{"compound": "the reaction Ru(cymene)(tmm)* → Ru(CH2C(CH)CH2)(cymene)* + H* on Ru(0001) precovered with 3.8 NH per nm²", "system": "1.59 nm² cell, cymene: p-cymene, tmm: trimethylenemethane", "method": "harmonic transition-state theory on rev-vdW-DF2", "remark": "this method missed its lab check on clean surfaces' barriers; any barrier to entering the layer is left out; may be too fast, as any rise to the separated fragments isn't counted", "log10 of the reaction probability per collision from the gas (300 °C, if the layer doesn't block it)": -0.3}
{"compound": "bond-breaking step MoO2Br2* → MoO2Br* + bromine adatom on molybdenum (110) with a preadsorbed CO density of 10.7 nm⁻²", "system": "simulation cell of 1.12 nm² in the surface plane", "method": "harmonic transition-state theory on RPBE//rev-vdW-DF2", "remark": "the saddle has no imaginary mode on a rigid slab; any barrier to entering the layer is left out; may be too fast, as any rise to the separated fragments isn't counted", "log10 of the reaction probability per collision from the gas (300 °C, if the layer doesn't block it)": -32.0}